First-principles data

| formula | case | functional | RPA-corrected carbon vacancy formation energy [eV] |
|---|---|---|---|
| B1 NbC | neutral missing carbon atom | r²SCAN with the RPA's correction | 0.40 |